{"formula": "Co3Ni", "sg": "I4/mmm", "case": "Ga substituting for Co (site 2 of 2), 1 in 24", "xc": "r²SCAN+rVV10", "density of states within about 0.4 eV of the Fermi level [states/eV per atom]": 0.808, "spin polarisation near the Fermi level [%]": -65.93, "net spin moment of the cell [μB]": 47.11, "largest spin moment on one atom [μB]": 1.991}
{"formula": "rock-salt ZrN", "sg": "Fm-3m, No. 225", "case": "lithium-on-zirconium substitution (LiZr), doped with 12.5% lithium", "xc": "LDA", "density of states within about 0.4 eV of the Fermi level [states/eV per atom]": 0.255}
{"formula": "gamma-TiAl", "case": "arsenic-on-aluminum substitution (AsAl), doped with 12.5% arsenic", "xc": "HSE12", "density of states within about 0.4 eV of the Fermi level [states/eV per atom]": 0.431}
{"formula": "Mo2RhNi", "sg": "Pmmm", "case": "neutral Rh vacancy, 32-atom cell", "xc": "HSE06", "density of states within about 0.4 eV of the Fermi level [states/eV per atom]": 0.576}
{"formula": "Rh5GaS8", "sg": "F222, No. 22", "case": "selenium-on-sulfur substitution (SeS) (next to 1 Ga and 3 Rh), site fraction 1/16", "xc": "rMS-RPBEl", "density of states within about 0.4 eV of the Fermi level [states/eV per atom]": 0.342}
{"formula": "YV2Pd9", "sg": "P4/mmm, No. 123", "case": "gold-on-palladium substitution (Au_Pd) (site 2 of 4), site fraction 1/18", "xc": "r2SCAN", "remark": "doubtful", "density of states within about 0.4 eV of the Fermi level [states/eV per atom]": 0.633, "spin polarisation near the Fermi level [%]": 52.28, "net spin moment of the cell [μB]": 5.748}
{"formula": "MgCrO3", "sg": "R-3, No. 148", "xc": "PBEsol", "density of states within about 0.4 eV of the Fermi level [states/eV per atom]": 0.502, "spin polarisation near the Fermi level [%]": 100, "largest spin moment on one atom [μB]": 1.752}
{"formula": "Nb4AlC3 MAX phase", "case": "molybdenum-on-niobium substitution (MoNb) (3-fold site), doped with 4.17% molybdenum", "xc": "HSE06", "density of states within about 0.4 eV of the Fermi level [states/eV per atom]": 0.253}
{"formula": "GeSbTe3", "case": "lead-on-antimony substitution (PbSb) in a sheet, site fraction 1/8", "xc": "r2SCAN", "density of states within about 0.4 eV of the Fermi level [states/eV per atom]": 0.499}
{"formula": "IrAg2CuAl4", "sg": "P3m1, No. 156", "case": "neutral oxygen at an interstitial site (O_i), periodic cell with 32 atoms", "xc": "vdW-DF-C09", "density of states within about 0.4 eV of the Fermi level [states/eV per atom]": 0.272}
{"formula": "Ni2As", "sg": "Fm-3m, No. 225", "xc": "WC", "density of states within about 0.4 eV of the Fermi level [states/eV per atom]": 0.816}
{"formula": "Mn3CuSn2S8", "sg": "R3m, No. 160", "case": "neutral copper on the sulfur site (CuS) (4-fold site), periodic cell with 28 atoms", "xc": "PBEsol", "density of states within about 0.4 eV of the Fermi level [states/eV per atom]": 0.586, "spin polarisation near the Fermi level [%]": -26.85, "net spin moment of the cell [μB]": 8.788, "largest spin moment on one atom [μB]": 1.896}
{"formula": "BaSrCo4O6", "sg": "C2/m, No. 12", "xc": "PBEsol", "remark": "doubtful: it relaxed to a cell whose proportions differ from the given one's by over 8%", "density of states within about 0.4 eV of the Fermi level [states/eV per atom]": 0.743, "spin polarisation near the Fermi level [%]": -62.88, "largest spin moment on one atom [μB]": 1.094, "energy of mixing from SrCo2O3 and BaCo2O3 in the Cmmm structure [meV/atom]": 9.163}
{"formula": "HfPtAl", "sg": "P-62c, No. 190", "xc": "HSE06", "density of states within about 0.4 eV of the Fermi level [states/eV per atom]": 0.293}
{"formula": "Mn7FeAl8", "sg": "I4/mmm, No. 139", "case": "closely spaced dopants", "xc": "HSE06", "density of states within about 0.4 eV of the Fermi level [states/eV per atom]": 0.287, "spin polarisation near the Fermi level [%]": -24.44, "net spin moment of the cell [μB]": 50.15, "largest spin moment on one atom [μB]": 3.585}
{"formula": "ScTi7In2C4P2", "sg": "Aem2, No. 39", "case": "long dopant–dopant distance", "xc": "vdW-DF2", "density of states within about 0.4 eV of the Fermi level [states/eV per atom]": 0.533}
{"formula": "BaNb6AgO9", "sg": "Cm, No. 8", "case": "closely spaced dopants", "xc": "r²SCAN+D3(BJ)", "density of states within about 0.4 eV of the Fermi level [states/eV per atom]": 0.225}
{"formula": "TiAu2Zn2", "sg": "Cmcm, No. 63", "case": "neutral zinc monovacancy (VZn) (14-fold site), periodic cell with 30 atoms", "xc": "r2SCAN", "density of states within about 0.4 eV of the Fermi level [states/eV per atom]": 0.483}
{"formula": "LaZrPd6", "sg": "P4/mmm", "case": "neutral Pd vacancy (next to 4 La and 8 Pd), 32-atom cell", "xc": "LDA", "density of states within about 0.4 eV of the Fermi level [states/eV per atom]": 0.210}
{"formula": "Zr2Ru3In", "sg": "P4/mmm, No. 123", "case": "neutral zirconium monovacancy (VZr), periodic cell with 24 atoms", "xc": "PBEsol", "density of states within about 0.4 eV of the Fermi level [states/eV per atom]": 0.744}
{"formula": "Y2Co2Ga", "sg": "P4/mbm, No. 127", "case": "neutral cobalt interstitial (Co_i), periodic cell with 30 atoms", "xc": "r2SCAN", "density of states within about 0.4 eV of the Fermi level [states/eV per atom]": 0.731, "spin polarisation near the Fermi level [%]": -29.44, "net spin moment of the cell [μB]": 12.77, "largest spin moment on one atom [μB]": 1.614}
{"formula": "D019 MoIr3", "case": "cobalt-on-iridium substitution (CoIr), site fraction 1/18", "xc": "HSE12s", "density of states within about 0.4 eV of the Fermi level [states/eV per atom]": 0.511}
{"formula": "tetragonal YC2", "case": "chlorine-on-carbon substitution (ClC), site fraction 1/16", "xc": "HSEsol", "density of states within about 0.4 eV of the Fermi level [states/eV per atom]": 0.201}
{"formula": "TaMn5", "sg": "Cmmm", "xc": "r2SCAN", "remark": "doubtful", "density of states within about 0.4 eV of the Fermi level [states/eV per atom]": 0.660, "spin polarisation near the Fermi level [%]": 77.78, "largest spin moment on one atom [μB]": 3.686}